Computed values

formula & symmetry & case & theory & result \\
\hline
RuIr$_{2}$Zn$_{9}$(0001) surface & P6$_{3}$/mmc & - & the study of adsorption in HSE06 (starting from r2SCAN's structures) & hybrid-DFT (HSE06) adsorption energy for *C 4.24 eV; adsorption energy E$_{ads}$ of CH$_{3}$ calculated with the HSE06 hybrid functional 0.87 eV; HSE06-calculated ΔE_C* − ΔE_CH$_{3}$* 3.37 eV \\
Sc3Mg2Mo6In4C6 & P-3c1 & (0001) surface & the study of adsorption in HSE06 (starting from r2SCAN's structures) & hybrid-DFT (HSE06) adsorption energy for *C 4.30 eV; hybrid-DFT (HSE06) adsorption energy for *O 0.25 eV; E$_{ads}$(C) − E$_{ads}$(O) (HSE06) 4.05 eV \\